| Crystal | Space group | Theory | Electron band mass [m₀] |
|---|---|---|---|
| NaLiCu2Se2 | Immm | r²SCAN | 0.39 |